With HSE06 hybrid DFT, we obtain for interstitial C near the interface of SiO2 on the polar faces of 4H-SiC (model 3) (1.5 Å into the 4H-SiC from interface 1, the Si face, (0001), of 4H-SiC against SiO2, bonded to 2 C + 1 Si at charge +2, bonded to 1 C + 3 Si at charge -2) (remark: one site in one model; its depth differs with its charge; this method missed its lab check; includes rebonding) a fixed-geometry 0 → -1 level above the valence-band edge of 4H-SiC of 3.13 eV, a reorganization energy in the final charge state, q = 0 → -1 of 0.69 eV, a fixed-geometry -1 → 0 level above the valence-band edge of 4H-SiC of 1.36 eV, a reorganization energy in the final charge state, q = -1 → 0 of 1.08 eV and a 1D configuration coordinate offset ΔQ, charge states 0/-1 of 3.3 amu^½ Å.